Simulation summary

hexagonal Ba₃BiNa₃Sb₂ (space group P6̄2m)
functional: GGA-PBEsol
shear modulus (Hill average): 19.27 GPa
Young's modulus (Hill average): 47.03 GPa
elastic constant C11: 47.17 GPa
elastic constant C12: 13.89 GPa
elastic constant C13: 18.57 GPa

orthorhombic CoNiRu₂Si₄ (space group Cmmm)
functional: SevenNet-0 (machine-learned potential)
shear modulus (Hill average): 30.80 GPa
Young's modulus (Hill average): 87.40 GPa
Poisson's ratio (Hill average): 0.419
longitudinal speed of sound in a polycrystal: 5.439 km/s
transverse speed of sound in a polycrystal: 2.033 km/s
elastic Debye temperature: 299.7 K

ScAuV2O7 (space group C2)
functional: PET-OMat-S+D3(BJ) (machine-learned potential)
shear modulus (Hill average): 32.35 GPa
Young's modulus (Hill average): 82.63 GPa
Poisson's ratio (Hill average): 0.277
longitudinal speed of sound in a polycrystal: 4.613 km/s
transverse speed of sound in a polycrystal: 2.561 km/s
elastic Debye temperature: 352.8 K

orthorhombic AuSr₂Zn₃ (space group Imm2)
functional: MACE-MPA-0 (machine-learned potential)
shear modulus (Hill average): 17.07 GPa
Young's modulus (Hill average): 44.10 GPa
Poisson's ratio (Hill average): 0.292
longitudinal speed of sound in a polycrystal: 3.078 km/s
transverse speed of sound in a polycrystal: 1.669 km/s
elastic Debye temperature: 188.0 K